Simulation summary

1. orthorhombic Cu1 In1 S1 Se2 Zr1 (space group No. 63), elements: Cu and In: r2SCAN+rVV10 lowest Cu–In antisite pair formation energy 2.49 eV